Computed values

ZrCu2P2 in Cmcm
functional: r2SCAN meta-GGA
nearest neighbours (Cu–P): 2.37 Å
nearest neighbours (P–P): 2.53 Å
nearest neighbours (Zr–P): 2.72 Å